Computed values

Q: What does r²SCAN give for LiLuNiGe (F-43m)?
A: The formation energy from the elements is -0.57 eV atom⁻¹.

Task: estimate the PET-OMAD-S (machine-learned potential) result for La4Al3Cd (C2/m).
Answer: Hill-averaged shear modulus GH 33.65 GPa, VRH-averaged elastic modulus E 83.65 GPa, Poisson's ratio from the Hill-averaged bulk and shear moduli 0.243, isotropic aggregate VP 4.059 km/s, isotropic aggregate VS 2.365 km/s and ΘD (elastic) 264.2 K